Calculated properties

Crystal, Symmetry, Case, Functional, Remark, Result
CH3NH2 adsorbed on Si-terminated MnP-type RhSi(011) (axes b < a < c), -, -, rev-vdW-DF2, -, ΔE_ZPE upon adsorption 0.09 eV; total net Bader charge summed over the adsorbate atoms 0.00 e; work function change upon adsorption at one adsorbate per 1.58 nm² -0.83 eV; harmonic ν_max of the adsorbate 3367 cm⁻¹
hexagonal Ru (ruthenium metal), No. 194, "unsupported (11-20) film with a thickness of 1.22 nm, made, 9 atomic layers", PBEsol on rescaled r2SCAN geometries, not checked against measurements, "energy per atom relative to the bulk crystal at 0 K 0.532 eV atom⁻¹; energy relative to bulk, normalised to the nominal surface area (T = 0 K) 3.88 J/m²"
aqueous cleavage of the Si-O bond of Si(OPO(OH)2)(OSiH3)2-OSiH3 (a cluster model of SiO2) by OH⁻, -, "3 further explicit waters, etchant at 1 mol/L, an alternative to the lowest path found, associative path", PBE0-D3(BJ)/SMD//B3LYP-D4, this method missed its lab check, "ΔG‡(25 °C, largest rise from reactants or any earlier minimum) 52.8 kJ mol⁻¹"
monoclinic La-Ni-Ga compound LaNiGa, No. 14, "r2SCAN structure, axes a < b < c", LAK + Boltzmann transport with a constant mean free path, the same calculation in r2SCAN missed its lab check, "ordinary Hall coefficient R_0 in the weak-field limit at 295 K, averaged over directions (negative for electron-like carriers) 0.509 ×10⁻¹⁰ m³/C"
a-Si3N4 surface bearing 4.3 NH2 groups and 4.3 NH groups per nm², -, "RuO4 adsorbed on a full inhibitor layer of HCOOH (bound by HCOOH + NH2* → CHO2* + NH3; 4.3 per nm²), 1.16 nm² cell", r2SCAN+rVV10, one patch of a glass that a learned potential made; the slab has a lower form, "closest approach of the molecule's O to any surface Si atom 2.71 Å; z(Ru, precursor) − z(top heavy atom, undisturbed layer) 0.6 Å; total Bader charge of the adsorbed molecule -0.13 e"
CH on Se's site in free-standing monolayer InSe, -, -, rev-vdW-DF2, "a lower bound, as the guest's own compounds aren't counted; not checked against measurements", "zero-charge formation energy under indium-rich conditions, with carbon from graphite and hydrogen from H2 gas 2.54 eV; zero-charge formation energy under selenium-rich conditions, with carbon from graphite and hydrogen from H2 gas 3.43 eV"
"Sr:Hf0.5Zr0.5O2 in the antipolar Pbca phase, 6.25 cation% Sr, with compensating V_O on 3.12% of O sites", -, "stress-free, one quasi-random Hf15Zr15Sr2O62 cell", HSE06 on r2SCAN+rVV10 geometries, not checked against measurements, "shift of the highest occupied level from its position in the polar Pca2_1 phase, using anion alignment -0.11 eV; CBM position referenced to the CBM of the polar Pca21 phase, using anion alignment 0.25 eV"
bare W(110), -, "reaction SiMe2(NMe2)2 → C6H17N2Si* + H* (by C-H scission; SiMe2(NMe2)2 = bis(dimethylamino)dimethylsilane), 1.13 nm² cell, gas at 10 Pa", transition-state theory on optB88-vdW//r2SCAN+rVV10, r2SCAN+rVV10 missed its lab check on sticking probabilities; with estimated vibrations, "Arrhenius activation energy for reaction from the adsorbed state (250 °C) 0.23 eV; log10 k_fwd (k_fwd in s⁻¹, adsorbed reactant) at 250 °C 10.2; log10 k_r (reverse reaction, k_r in s⁻¹) at 250 °C 5.6; log10 of the reactive sticking coefficient at 250 °C 0.0"
rutile germania, -, "Mo-for-Ge substitution, with the pure elements as reservoirs", rev-vdW-DF2 with HSE06 band edges, not checked against measurements, energy of defect formation with the Fermi level at the gap centre -0.68 eV; defect charge state q (E_F at midgap) 1 e
monoclinic zirconium dioxide, No. 14, P-for-Zr substitution, r2SCAN with HSE06 band edges, the host's gap may be too narrow; this method missed its lab check, (1+/1-) CTL above the VBM 3.22 eV; (1+/1-) CTL below the CBM 1.99 eV
a Si dangling bond (backed by three N) with added Cl near the interface of SiO2 on Si3N4, -, 2.0 Å into the amorphous Si3N4 from interface 1, hybrid DFT (HSE06), "one site in one model; the site was built around H, so may be tight; a lower structure may be missing; not checked against measurements", "DFT reaction energy of passivation against Cl2 molecules, E_F at mid-gap in amorphous Si3N4 (negative values exothermic) -3.17 eV; passivation reaction energy at the midgap Fermi level of amorphous Si3N4, HCl consumed and 1/2 H2 formed (negative if exothermic) -2.19 eV"
V interstitial in a-SiO2, -, "charge +1, mean over cells", DFT (r2SCAN), this method missed its lab check; a learned potential made the glass, migration barrier over 10 Å from the lowest-energy site 0.80 eV